formula, method, ΔEc (Hg₀.₂₅Cd₀.₇₅Se relative to CdS₀.₆₈₇₅Te₀.₃₁₂₅) [eV], ΔEv (CdS₀.₆₈₇₅Te₀.₃₁₂₅ relative to Hg₀.₂₅Cd₀.₇₅Se) [eV], calculated Eg(CdS₀.₆₈₇₅Te₀.₃₁₂₅) [eV], calculated Eg(Hg₀.₂₅Cd₀.₇₅Se) [eV]
CdSTe (Te fraction 0.3125)/HgCdSe (Hg fraction 0.25) grown on GaSb(001), HSE06 + SOC, -0.497, 0.118, 1.298, 0.918